Crystal, Space group, Case, Theory, Full width at half maximum of the defect emission at 300 K [eV], Defect Huang-Rhys factor S
CaAl2Br8, C2/m, Co on Al's site, "the study of a defect (r2SCAN+rVV10, along one configuration coordinate)", 0.39, 18.9
orthorhombic PbZrO3, -, chromium substituting for zirconium, "the study of a defect (r2SCAN, along one configuration coordinate)", 0.69, 15.5
monoclinic Ga2O3, -, manganese substituting for gallium, "the study of a defect (r2SCAN, along one configuration coordinate)", 0.67, 16.5
rutile SnO2, P42/mnm, V on Sn's site, "the study of a defect (r2SCAN, along one configuration coordinate)", 0.56, 9.4
ZnIn2SnP4, I-42m, Cr on Sn's site, "the study of a defect (r2SCAN, along one configuration coordinate)", 0.24, 6.6
tetragonal ordered Zr0.75Ti0.25O2, No. 121, gallium substituting for zirconium, "the study of a defect (r2SCAN, along one configuration coordinate)", 0.65, 25.2
monoclinic Ag2CdSnSe2S2, No. 5, rhodium substituting for tin, "the study of a defect (r2SCAN+rVV10, along one configuration coordinate)", 0.22, 9.0
tetragonal Sr4Bi2O, No. 107, germanium substituting for bismuth, "the study of a defect (r2SCAN+rVV10, along one configuration coordinate)", 0.27, 10.7
monoclinic SiSe2, No. 14, chromium substituting for silicon, "the study of a defect (r2SCAN+rVV10, along one configuration coordinate)", 0.35, 13.4
forsterite (Mg2SiO4), No. 62, thallium substituting for magnesium, "the study of a defect (r2SCAN, along one configuration coordinate)", 0.77, 17.7
trigonal ordered ZnTe0.8Se0.2, No. 156, thallium substituting for zinc, "the study of a defect (r2SCAN+rVV10, along one configuration coordinate)", 0.31, 14.7
pyrite-type MgO2, -, phosphorus substituting for oxygen, "the study of a defect (r2SCAN, along one configuration coordinate)", 0.68, 24.3